[r2SCAN] YFe₃Ge₂ (space group P6₃/mmc, #194): average Bader volume of Y = 16.1 Å^3, average Bader volume of Fe = 13.0 Å^3, average Bader volume of Ge = 20.4 Å^3
[r2SCAN] LaCuGa (space group P6₃/mmc, #194): average Bader volume of La = 23.4 Å^3, average Bader volume of Cu = 20.1 Å^3, average Bader volume of Ga = 23.8 Å^3
[r2SCAN] BaPtAg₂In₄ (space group R3̄m, #166): average Bader volume of Ba = 30.7 Å^3, average Bader volume of Pt = 23.6 Å^3, average Bader volume of Ag = 23.9 Å^3, average Bader volume of In = 23.8 Å^3
[r2SCAN+rVV10] C₅H₇CdCl₂N₃O₃ (space group P1̄, #2): average Bader volume of Cd = 15.8 Å^3, average Bader volume of C = 7.6 Å^3, average Bader volume of O = 16.9 Å^3, average Bader volume of N = 14.0 Å^3, average Bader volume of H = 3.3 Å^3, average Bader volume of Cl = 32.8 Å^3
[r2SCAN] plumbic oxide (PbO₂) (space group Pnma, #62): average Bader volume of Pb = 14.0 Å^3, average Bader volume of O = 13.0 Å^3
[r2SCAN] Li2CeTeO6 (space group R-3): average Bader volume of Li = 3.0 Å^3, average Bader volume of Ce = 16.1 Å^3, average Bader volume of Te = 8.4 Å^3, average Bader volume of O = 14.7 Å^3
[r2SCAN+rVV10] Sr₂SnGeSe₄ (space group P2/m, #10): average Bader volume of Sr = 19.3 Å^3, average Bader volume of Sn = 23.6 Å^3, average Bader volume of Ge = 20.0 Å^3, average Bader volume of Se = 35.1 Å^3
[r2SCAN+rVV10] Ge₃As₂P (space group C2/m, #12): average Bader volume of Ge = 18.9 Å^3, average Bader volume of As = 27.5 Å^3, average Bader volume of P = 25.5 Å^3
[r2SCAN+rVV10] Mn₄CrTe₈ (space group C2/m, #12): average Bader volume of Mn = 12.8 Å^3, average Bader volume of Cr = 12.2 Å^3, average Bader volume of Te = 33.7 Å^3
[r2SCAN] ScMgCo (space group I4mm): average Bader volume of Sc = 13.3 Å^3, average Bader volume of Mg = 10.2 Å^3, average Bader volume of Co = 30.5 Å^3
[r2SCAN] ScB₄ (space group P4/mbm, #127): average Bader volume of Sc = 10.8 Å^3, average Bader volume of B = 9.0 Å^3
[r2SCAN] Nb₁₂In₃Sb (space group Pmmm, #47): average Bader volume of Nb = 17.7 Å^3, average Bader volume of In = 20.7 Å^3, average Bader volume of Sb = 23.3 Å^3
[r2SCAN] TiMn6Ge6 (space group P6/mmm): average Bader volume of Ti = 11.3 Å^3, average Bader volume of Mn = 11.2 Å^3, average Bader volume of Ge = 17.0 Å^3
[r2SCAN] PdGeSbO₆ (space group C2/c, #15): average Bader volume of Pd = 12.9 Å^3, average Bader volume of Ge = 6.0 Å^3, average Bader volume of Sb = 8.9 Å^3, average Bader volume of O = 11.7 Å^3
[r2SCAN+rVV10] C6H2N2S2 (space group P-1): average Bader volume of C = 10.4 Å^3, average Bader volume of H = 5.3 Å^3, average Bader volume of N = 20.9 Å^3, average Bader volume of S = 22.5 Å^3
[r2SCAN+rVV10] Ba2ZnTeSe5 (space group Cmc21): average Bader volume of Ba = 26.8 Å^3, average Bader volume of Zn = 15.2 Å^3, average Bader volume of Te = 22.8 Å^3, average Bader volume of Se = 33.4 Å^3
[r2SCAN] CoPt₃ (space group R3̄m, #166): average Bader volume of Co = 10.4 Å^3, average Bader volume of Pt = 15.8 Å^3
[r2SCAN+rVV10] C14H15NO2 (space group P21): average Bader volume of C = 9.0 Å^3, average Bader volume of H = 6.1 Å^3, average Bader volume of O = 13.5 Å^3, average Bader volume of N = 14.2 Å^3
[r2SCAN] Sc2Rh4Pt2B (space group I4/mmm): average Bader volume of Sc = 9.6 Å^3, average Bader volume of Rh = 16.6 Å^3, average Bader volume of Pt = 19.1 Å^3, average Bader volume of B = 5.4 Å^3
[r2SCAN] YAg₅S₄ (space group Immm, #71): average Bader volume of Ag = 20.6 Å^3, average Bader volume of Y = 14.4 Å^3, average Bader volume of S = 23.2 Å^3
[r2SCAN] La₂MgPdO₆ (space group P2₁/c, #14): average Bader volume of La = 17.6 Å^3, average Bader volume of Mg = 4.4 Å^3, average Bader volume of Pd = 10.4 Å^3, average Bader volume of O = 12.3 Å^3
[r2SCAN] LiLa2AsO6 (space group C2/m): average Bader volume of Li = 2.8 Å^3, average Bader volume of La = 17.2 Å^3, average Bader volume of As = 5.6 Å^3, average Bader volume of O = 11.9 Å^3
[r2SCAN] SrNi₅As₃ (space group Cmcm, #63): average Bader volume of Sr = 17.8 Å^3, average Bader volume of Ni = 12.3 Å^3, average Bader volume of As = 18.3 Å^3
[r2SCAN] ZrNb₂Ru₃ (space group P4/mmm, #123): average Bader volume of Zr = 13.0 Å^3, average Bader volume of Nb = 13.4 Å^3, average Bader volume of Ru = 19.4 Å^3
[r2SCAN+rVV10] C₇H₁₀N₂O₆ (space group C2/c, #15): average Bader volume of C = 6.1 Å^3, average Bader volume of H = 3.9 Å^3, average Bader volume of O = 15.9 Å^3, average Bader volume of N = 12.5 Å^3
[r2SCAN+rVV10] C₁₇H₁₇NO₃ (space group P2₁/m, #11): average Bader volume of C = 9.5 Å^3, average Bader volume of H = 6.4 Å^3, average Bader volume of O = 15.8 Å^3, average Bader volume of N = 7.3 Å^3
[r2SCAN] Y3Mn2Ga9 (space group Immm): average Bader volume of Y = 16.0 Å^3, average Bader volume of Mn = 14.8 Å^3, average Bader volume of Ga = 19.4 Å^3
[r2SCAN] Gd₅Pd₂O₁₂ (space group C2/m, #12): average Bader volume of Gd = 14.6 Å^3, average Bader volume of Pd = 10.5 Å^3, average Bader volume of O = 13.7 Å^3
[r2SCAN] Pr2MgGe2 (space group P4/mbm): average Bader volume of Pr = 23.5 Å^3, average Bader volume of Mg = 14.8 Å^3, average Bader volume of Ge = 31.7 Å^3
[r2SCAN] Rb₃KBi₂O₅ (space group Cm, #8): average Bader volume of Rb = 27.2 Å^3, average Bader volume of K = 20.7 Å^3, average Bader volume of Bi = 30.3 Å^3, average Bader volume of O = 19.6 Å^3
[r2SCAN] La₈Rh₂Ir₃ (space group C2/m, #12): average Bader volume of La = 28.7 Å^3, average Bader volume of Rh = 34.5 Å^3, average Bader volume of Ir = 34.6 Å^3
[r2SCAN+U] Li₄FeO₄ (space group P1̄, #2): average Bader volume of Li = 3.1 Å^3, average Bader volume of Fe = 8.9 Å^3, average Bader volume of O = 16.7 Å^3